phonons alone in r²SCAN, at 300 K run on tetragonal NiY2Sb4 in P-4m2, no. 115 finished: mean free path of electrons at 300 K in r2SCAN = 7.2 nm
phonons alone in r²SCAN, at 300 K run on hexagonal HgRhCaH in P-6m2, no. 187 finished: mean free path of electrons at 300 K in r2SCAN = 13.7 nm
phonons alone in r²SCAN, at 300 K run on cubic BiTh in Fm-3m, no. 225 finished: mean free path of electrons at 300 K in r2SCAN = 4.6 nm
phonons alone in r²SCAN, at 300 K run on MgPt5Se in P4/mmm finished: mean free path of electrons at 300 K in r2SCAN = 11.9 nm
phonons alone in r²SCAN, at 300 K run on Th2RuN3 in Immm finished: mean free path of electrons at 300 K in r2SCAN = 10.7 nm
phonons alone in r²SCAN, at 300 K run on rhombohedral Cu2CsSi in R-3m, no. 166 finished: mean free path of electrons at 300 K in r2SCAN = 6.3 nm
phonons alone in r²SCAN, at 300 K run on L12 Rh3Ta finished: mean free path of electrons at 300 K in r2SCAN = 13.9 nm
phonons alone in r²SCAN, at 300 K run on LiRhPdGe in F-43m finished: mean free path of electrons at 300 K in r2SCAN = 18.9 nm